First-principles data

Calculations on the reaction N-H* + MoCl5 → N-MoCl4* + HCl at a full inhibitor layer of 1,2-ethanedithiol (bound by ethanedithiol + NH2* → C2H5S2* + NH3; 3.4 per nm²), less one molecule per cell, on amorphous Si3N4 surface with 4.3 NH2 nm⁻² and 4.3 NH nm⁻² (1.16 nm² surface unit cell, gas-phase pressure of 10 Pa) with transition-state theory on rev-vdW-DF2//r²SCAN+rVV10 (remark: not checked against measurements; an unconfirmed saddle; its edge-sharing tetrahedra may be unusually reactive; one patch of a glass that a learned potential made; the reference layer relaxed to a lower form; the slab has a lower form; with estimated vibrations) yield a log10 of the rate constant of the reaction from the adsorbed state in s⁻¹ (400 °C) of 1.9. With transition-state theory on rev-vdW-DF2//r²SCAN+rVV10, we obtain for the reaction RuO4 → RuO4* (between the inhibitors) at a full inhibitor layer of benzotriazole (bound by benzotriazole → C6H4N3* + ½ H2; 5.0 per nm²) on pristine TiN(100) (1.78 nm² surface unit cell, gas-phase pressure of 10 Pa) (remark: not checked against measurements; from a constrained structure, not a true saddle; the adsorbed precursor is ionized, so this holds only at about one per cell; the top may be a constrained point on the way into the layer; with estimated vibrations) a log10 of the rate constant of the reaction from the adsorbed state in s⁻¹ (250 °C) of -18.5. Calculations on the reaction MoCl5 → MoCl4* + Cl* at a full inhibitor layer of (dimethylamino)trimethylsilane (bound by SiMe3(NMe2) + H* → SiC3H9* + C2H7N; 3.9 per nm²) on amorphous Ta2O5 with 4.7 OH/nm² (1.27 nm² surface unit cell, gas-phase pressure of 10 Pa) with transition-state theory on optB88-vdW//r²SCAN+rVV10 (remark: not checked against measurements; from a constrained structure, not a true saddle; includes a rearrangement of the surface; one patch of a glass that a learned potential made; the slab has a lower form; with estimated vibrations) yield a log10 of the rate constant of the reaction from the adsorbed state in s⁻¹ (400 °C) of -12.3. With transition-state theory on optB88-vdW//r²SCAN+rVV10, we obtain for the reaction [C4H7O2]* + MoO2Cl2 → Cl* + [C4H7O2]MoO2Cl at a full inhibitor layer of butanoic acid (bound by nPrCOOH + OH* → C4H7O2* + H2O; 3.4 per nm²), less one molecule per cell, on amorphous SiO2 with 4.1 OH/nm² (1.45 nm² surface unit cell, gas-phase pressure of 10 Pa) (remark: not checked against measurements; from a constrained structure, not a true saddle; one patch of a glass that a learned potential made; the slab has a lower form; with estimated vibrations) a log10 of the rate constant of the reaction from the adsorbed state in s⁻¹ (400 °C) of 1.6. With transition-state theory on optB88-vdW//r²SCAN+rVV10, we obtain for the reaction O-[C6H11]* + MoCl5 → O-MoCl4* + [C6H11]Cl at a full inhibitor layer of 3-hexyne (bound by hexyne + H* → C6H11*; 2.7 per nm²), less one molecule per cell, on amorphous TiO2 with 4.1 OH per nm² (1.46 nm² cell, gas at 10 Pa) (remark: not checked against measurements; an unconfirmed saddle; one patch of a glass that a learned potential made; with estimated vibrations) a log10 of the rate constant of the reaction from the adsorbed state in s⁻¹ (400 °C) of 0.8. With transition-state theory on optB88-vdW//r²SCAN+rVV10, we obtain for the reaction MoCl5 → MoCl4* + Cl* at a full inhibitor layer of ethanethiol (bound by EtSH → C2H5S* + ½ H2; 5.9 per nm²) on clean (110) facet of Mo (1.54 nm² surface unit cell, gas-phase pressure of 10 Pa) (remark: not checked against measurements; each molecule is taken to wait as the bound ion; from a constrained structure, not a true saddle; the adsorbed precursor is ionized, so this holds only at about one per cell; the inhibitors move aside, over an unknown barrier; the top may be a constrained point on the way into the layer; with estimated vibrations) a log10 of the rate constant of the reaction from the adsorbed state in s⁻¹ (400 °C) of 0.0. Calculations on the reaction Hf(NEtMe)4 → Hf(NEtMe)3* + NEtMe* (Hf(NEtMe)4 = tetrakis(ethylmethylamido)hafnium) at a full inhibitor layer of butanethiol (bound by BuSH → C4H9S* + ½ H2; 6.1 per nm²) on clean (111) facet of Cu (1.48 nm² surface unit cell, gas-phase pressure of 10 Pa) with transition-state theory on rev-vdW-DF2//r²SCAN+rVV10 (remark: not checked against measurements; a higher saddle may lie on the way; a surface atom is drawn up, over an unknown barrier; from a constrained structure, not a true saddle; includes a rearrangement of the surface; the top may be a constrained point on the way into the layer; with estimated vibrations) yield a log10 of the rate constant of the reaction from the adsorbed state in s⁻¹ (250 °C) of -12.2. With transition-state theory on HSE06-D3(BJ)//r²SCAN+rVV10, we obtain for the reaction Mo(CO)6 → Mo(CO)5* + CO at a full inhibitor layer of pivalic acid (bound by tBuCOOH + OH* → C5H9O2* + H2O; 3.6 per nm²) on amorphous Al2O3 with 7.2 OH/nm² (1.11 nm² surface unit cell, gas-phase pressure of 10 Pa) (remark: not checked against measurements; from a constrained structure, not a true saddle; one patch of a glass that a learned potential made; the slab has a lower form; with estimated vibrations) a log10 of the rate constant of the reaction from the adsorbed state in s⁻¹ (250 °C) of -47.8. With transition-state theory on rev-vdW-DF2//r²SCAN+rVV10, we obtain for the reaction SiMe2(nOct)(NMe2) → SiC11H26N* + CH3* (SiMe2(nOct)(NMe2) = (dimethylamino)dimethyl(octyl)silane) on clean (110) facet of W (1.48 nm² surface unit cell, gas-phase pressure of 10 Pa) (remark: this method missed its lab check on sticking probabilities; crowded by its periodic images; with estimated vibrations) a log10 of the rate constant of the reaction from the adsorbed state in s⁻¹ (250 °C) of 5.8. With transition-state theory on HSE06-D3(BJ)//r²SCAN+rVV10, we obtain for the reaction [C2F3O2]* + Hf(NMe2)4 → NMe2* + [C2F3O2]Hf(NMe2)3* (Hf(NMe2)4 = tetrakis(dimethylamido)hafnium) at a full inhibitor layer of CF3COOH (bound by CF3COOH + OH* → C2O2F3* + H2O; 4.2 per nm²), less one molecule per cell, on amorphous HfO2 with 6.7 OH per nm² (1.19 nm² cell, gas at 10 Pa) (remark: not checked against measurements; from a constrained structure, not a true saddle; one patch of a glass that a learned potential made; the constraint may raise the top; with estimated vibrations) a log10 of the rate constant of the reaction from the adsorbed state in s⁻¹ (250 °C) of 0.3. With transition-state theory on optB88-vdW//r²SCAN+rVV10, we obtain for the reaction Ru(tmm)(CO)3 → C7H5O3Ru* + H* (by C-H scission; Ru(tmm)(CO)3 = tricarbonyl(trimethylenemethane)ruthenium) at a full inhibitor layer of methanesulfonic acid (bound by MeSO3H → CH3SO3* + ½ H2; 5.7 per nm²), less one molecule per cell, on bare Ru(0001) (1.57 nm² cell, gas at 10 Pa) (remark: not checked against measurements; the inhibitors move aside, over an unknown barrier; with estimated vibrations) a log10 of the rate constant of the reaction from the adsorbed state in s⁻¹ (250 °C) of -9.9. With transition-state theory on HSE06-D3(BJ)//r²SCAN+rVV10, we obtain for the reaction Ru(tmm)(CO)3 → Ru(tmm)(CO)2* + CO (Ru(tmm)(CO)3 = tricarbonyl(trimethylenemethane)ruthenium) on amorphous WO3 surface bearing 4.1 OH groups per square nanometer, a model of the native oxide on W metal (1.46 nm² surface unit cell, gas-phase pressure of 10 Pa) (remark: r2SCAN+rVV10 missed its lab check on sticking probabilities; one patch of a glass that a learned potential made; with estimated vibrations) a log10 of the rate constant of the reaction from the adsorbed state in s⁻¹ (250 °C) of -3.2. With transition-state theory on optB88-vdW//r²SCAN+rVV10, we obtain for the reaction Si-H* + SiH2I2 → Si-SiH2I* + HI on Si(100)-(2×1), with one H on each dimer atom (1.18 nm² cell, gas at 10 Pa) (remark: r2SCAN+rVV10 missed its lab check on sticking probabilities; an upper limit; other bonds change too; the saddle may be that of another motion; with estimated vibrations) a log10 of the rate constant of the reaction from the adsorbed state in s⁻¹ (250 °C) of -1.6. Calculations on the reaction O-[C3H9Si]* + MoO2Cl2 → O-MoOCl2(O[C3H9Si])* at a full inhibitor layer of (dimethylamino)trimethylsilane (bound by SiMe3(NMe2) + H* → SiC3H9* + C2H7N; 2.5 per nm²) on amorphous Si2N2O substrate exposing 1.7 NH2, 3.4 OH and 3.4 NH sites per square nanometer (1.18 nm² surface unit cell, gas-phase pressure of 10 Pa) with transition-state theory on rev-vdW-DF2//r²SCAN+rVV10 (remark: not checked against measurements; its edge-sharing tetrahedra may be unusually reactive; one patch of a glass that a learned potential made; the slab has a lower form; with estimated vibrations) yield a log10 of the rate constant of the reaction from the adsorbed state in s⁻¹ (400 °C) of -2.0. Calculations on the reaction O-H* + Hf(NMe2)4 → O-Hf(NMe2)3* + HNMe2 (Hf(NMe2)4 = tetrakis(dimethylamido)hafnium) at a full inhibitor layer of butylphosphonic acid (bound by BuPO3H2 + OH* → PC4H10O3* + H2O; 5.6 per nm²), less one molecule per cell, on Cu2O(100) with 5.6 bridging OH per nm² (a model of copper's native oxide) (1.43 nm² cell, gas at 10 Pa) with transition-state theory on rev-vdW-DF2//r²SCAN+rVV10 (remark: not checked against measurements; a surface atom is drawn up, over an unknown barrier; from a constrained structure, not a true saddle; the reference layer relaxed to a lower form; with estimated vibrations) yield a log10 of the rate constant of the reaction from the adsorbed state in s⁻¹ (250 °C) of -61.5. Calculations on the reaction [C5H13O2Si]* + Ru(tmm)(CO)3 → [C5H13O2Si]Ru(tmm)(CO)2* + CO (Ru(tmm)(CO)3 = tricarbonyl(trimethylenemethane)ruthenium) at a full inhibitor layer of trimethoxy(propyl)silane (bound by Si(nPr)(OMe)3 + H* → SiC5H13O2* + CH4O; 2.3 per nm²), less one molecule per cell, on hydroxylated monoclinic ZrO2(-111), with 4.5 bridging OH per nm² (1.33 nm² cell, gas at 10 Pa) with transition-state theory on ωB97M-V//r²SCAN+rVV10 (remark: not checked against measurements; from a constrained structure, not a true saddle; with estimated vibrations) yield a log10 of the rate constant of the reaction from the adsorbed state in s⁻¹ (250 °C) of -20.9.